First-principles data

We ran r²SCAN on a vacancy of Si next to a vacancy of Si in 4H-SiC (P63mc) (remark: v_Si–v_Si(0) can rearrange into a lower defect; v_Si can rearrange into a lower defect) and found that its association energy for (V_Si–V_Si)[0] from V_Si[0] + V_Si[0] (energy cost of separating the pair) is 0.09 eV. We ran r2SCAN with HSE06 band edges on a magnesium dopant on an aluminum site (Mg_Al) in lanthanum aluminum oxide (Cmcm) (Wyckoff 4c, x = 0, y = 0.41, z = 0.25, in the chemical potential limit that most favors the defect) (remark: further charges may be stable) and found that its defect formation energy E^f for a mid-gap Fermi level is 0.26 eV.